DFT results

We ran PBEsol ΔSCF on r2SCAN+rVV10 geometries on a C atom (in C3H9Si; bonded to 3 H and Si; one of 3 alike) of the adsorbed product of the step SiMe3(NMe2) → SiMe3* + NMe2* on bare α-quartz SiO2(0001), closed by siloxane bridges (coverage 0.70 per nm²) (remark: not checked against measurements; the product may have lower forms) and found that its core-level C 1s binding-energy shift (relative to C bonded to 3 H and Si in gaseous SiMe3(NMe2)) is -0.16 eV. We ran HSE06 on a S dopant on an O site neighboring a vacancy on the O sublattice in monoclinic HfO₂ (P2₁/c, monoclinic) (on O bonded to 3 Hf at 2.08 Å on average and O bonded to 3 Hf at 2.08 Å on average, magnetization 1 μB per cell at charge +3 and 0 μB per cell at charge +2, not the lowest-energy form at charge +2) (remark: it has rearranged away from the named sites; one charge is never the lowest (negative U); the host also self-traps holes; such energies were too low in their lab check) and found that its vertical emission energy if radiative (hole capture at charge +2) is 0.09 eV and its vertical photoionization energy (hole release from charge +3) is 2.39 eV.